Calculated properties

Compound  Functional  Remark  Result
the interface of MoSi2(110) on Si(111)  r²SCAN  an idealized interface; this method failed its lab check  electron barrier 0.31 eV; hole barrier 0.47 eV
junction between AlSb and In0.5Al0.5As0.625Sb0.375 grown on InAs(001)  HSE06 with spin–orbit coupling  -  electron barrier from the first layer into the second -0.579 eV; hole barrier from the first layer into the second 0.153 eV; theoretical first layer's gap 1.419 eV; theoretical second layer's gap 0.993 eV
Pm-3m TmAu(100) on I-42d ZnGeP2(100)  r2SCAN+rVV10 with HSE06 band edges  this method failed a lab check: a barrier's change between two metals on one substrate; 4f levels left out  electron barrier 1.02 eV; hole barrier 0.85 eV
TiSi2(111) [Fddd]/TiC(100) interface  r2SCAN+rVV10  -  work of separation 2.07 J/m²; shortest distance across 1.81 Å; contact potential -0.06 eV